formula  system  theory  remark  initial-state O 1s binding-energy shift (relative to its element's mean in the defect-free film) [eV]  initial-state O 1s binding-energy shift (relative to the same atom without the defect) [eV]
a-InGaZnO$_4$  O atom (bonded to 2 In and 1 Zn; 3.03 Å from the defect) at interstitial H (charge -1; as H on metal; nearest metals Zn at 1.7 Å, Zn at 1.7 Å, In at 2.6 Å, Ga at 3.3 Å and Zn at 3.3 Å)  r2SCAN meta-GGA  not checked against measurements; a learned potential made the glass; usually not the lowest form at this charge; without the cell's charged background, about 0.2 eV higher per unit of positive charge; with the core hole its sign may differ  -0.56  -0.01